Al6Ru (No. 63) was studied in RPBE//rev-vdW-DF2 (remark: not checked against measurements; has imaginary modes), where its harmonic free energy of formation at 200 °C equals -0.309 eV/atom, its harmonic free energy of formation at 300 °C equals -0.308 eV/atom and its harmonic free energy of formation at 400 °C equals -0.306 eV/atom.
Within RPBE//rev-vdW-DF2, cobalt(II) oxide (No. 160) (remark: not checked against measurements; has imaginary modes; open d shells are described poorly without a U) is found to have a harmonic free energy of formation at 200 °C (from solid Co and O2 gas at 1 bar) of -0.438 eV/atom, a harmonic free energy of formation at 300 °C (from solid Co and O2 gas at 1 bar) of -0.402 eV/atom and a harmonic free energy of formation at 400 °C (from solid Co and O2 gas at 1 bar) of -0.366 eV/atom.
molybdenum oxytribromide (No. 14) was studied in RPBE//rev-vdW-DF2 (remark: not checked against measurements; open d shells are described poorly without a U), where its harmonic free energy of formation at 200 °C (from solid Mo and O2 gas at 1 bar and Br2 gas at 1 bar) equals -0.563 eV/atom, its harmonic free energy of formation at 300 °C (from solid Mo and O2 gas at 1 bar and Br2 gas at 1 bar) equals -0.500 eV/atom and its harmonic free energy of formation at 400 °C (from solid Mo and O2 gas at 1 bar and Br2 gas at 1 bar) equals -0.438 eV/atom.
Al5Rh2 (No. 194) was studied in r²SCAN+rVV10//rev-vdW-DF2 (remark: not checked against measurements), where its harmonic free energy of formation at 200 °C equals -0.767 eV/atom, its harmonic free energy of formation at 300 °C equals -0.764 eV/atom and its harmonic free energy of formation at 400 °C equals -0.761 eV/atom.
Within optB88-vdW//rev-vdW-DF2, Ti5P3 (No. 62) (remark: not checked against measurements) is found to have a harmonic free energy of formation at 200 °C (from solid Ti and black phosphorus) of -1.117 eV/atom, a harmonic free energy of formation at 300 °C (from solid Ti and black phosphorus) of -1.112 eV/atom and a harmonic free energy of formation at 400 °C (from solid Ti and black phosphorus) of -1.107 eV/atom.
Within optB88-vdW//rev-vdW-DF2, rhombohedral B4C (R-3m) (remark: not checked against measurements) is found to have a harmonic free energy of formation at 200 °C of -0.055 eV/atom, a harmonic free energy of formation at 300 °C of -0.055 eV/atom and a harmonic free energy of formation at 400 °C of -0.054 eV/atom.
Within RPBE//rev-vdW-DF2, δ-Al3Pd2 (remark: not checked against measurements; counts from a falsely ferromagnetic state of an element) is found to have a harmonic free energy of formation at 200 °C of -0.738 eV/atom, a harmonic free energy of formation at 300 °C of -0.735 eV/atom and a harmonic free energy of formation at 400 °C of -0.732 eV/atom.
tantalum tetraiodide (No. 2) was studied in r²SCAN+rVV10//rev-vdW-DF2 (remark: not checked against measurements), where its harmonic free energy of formation at 200 °C (from solid Ta and I2 gas at 1 bar) equals -0.524 eV/atom, its harmonic free energy of formation at 300 °C (from solid Ta and I2 gas at 1 bar) equals -0.462 eV/atom and its harmonic free energy of formation at 400 °C (from solid Ta and I2 gas at 1 bar) equals -0.401 eV/atom.
Within optB88-vdW//rev-vdW-DF2, Ta2O5 (C2/m) (remark: not checked against measurements; has imaginary modes) is found to have a harmonic free energy of formation at 200 °C (from solid Ta and O2 gas at 1 bar) of -2.748 eV/atom, a harmonic free energy of formation at 300 °C (from solid Ta and O2 gas at 1 bar) of -2.684 eV/atom and a harmonic free energy of formation at 400 °C (from solid Ta and O2 gas at 1 bar) of -2.621 eV/atom.
Within RPBE//rev-vdW-DF2, L12 Zn3Nb (remark: not checked against measurements) is found to have a harmonic free energy of formation at 200 °C of -0.105 eV/atom, a harmonic free energy of formation at 300 °C of -0.097 eV/atom and a harmonic free energy of formation at 400 °C of -0.088 eV/atom.
FeSi-type AlPt was studied in RPBE//rev-vdW-DF2 (remark: not checked against measurements), where its harmonic free energy of formation at 200 °C equals -1.007 eV/atom, its harmonic free energy of formation at 300 °C equals -1.004 eV/atom and its harmonic free energy of formation at 400 °C equals -1.000 eV/atom.
Within rev-vdW-DF2, tetragonal WSi2 (I4/mmm) (remark: not checked against measurements) is found to have a harmonic free energy of formation at 200 °C of -0.287 eV/atom, a harmonic free energy of formation at 300 °C of -0.285 eV/atom and a harmonic free energy of formation at 400 °C of -0.283 eV/atom.